{"formula": "Pb4SnSeTe4", "sg": "I4/mmm", "xc": "PBEsol", "compression modulus [GPa]": 46}
{"formula": "Li3BiO4", "sg": "I-43m", "xc": "r2SCAN+SOC", "theoretical E_g (direct) [eV]": 1.800}
{"formula": "Sc4GaC2Pb", "sg": "P-6m2", "xc": "PET-OMat-S (machine-learned potential)", "remark": "without LO-TO splitting", "highest optical phonon frequency at Γ [cm^-1]": 510}
{"formula": "Re3Fe", "sg": "P63/mmc", "xc": "PBEsol+SOC", "remark": "doubtful", "total magnetic moment per atom [μ_B/atom]": 0.1}
{"formula": "Pb3HgS4", "sg": "P4/mmm", "xc": "r2SCAN", "formation energy from the elements [eV atom⁻¹]": -0.5}
{"formula": "Na5NpO6", "sg": "C2/m", "case": "+2.25% biaxial strain in the (100) plane", "xc": "DD-RSH-CAM", "theoretical E_g (direct) [eV]": 5.647}
{"formula": "Cd4Mg3S6Se", "sg": "R3m", "xc": "PET-OMat-S+D3(BJ) (machine-learned potential)", "arithmetic mean of the Voigt and Reuss shear moduli [GPa]": 16.67, "Young's modulus E in the Hill approximation [GPa]": 45.55, "single-crystal elastic constant C11 [GPa]": 84.61, "single-crystal elastic constant C12 [GPa]": 45.43, "single-crystal elastic constant C13 [GPa]": 40.32, "single-crystal elastic constant C33 [GPa]": 90.14}
{"formula": "Ti4Ga3Al", "sg": "Pmm2", "xc": "PET-OMat-S (machine-learned potential)", "remark": "without LO-TO splitting", "highest optical phonon frequency at Γ [cm^-1]": 384}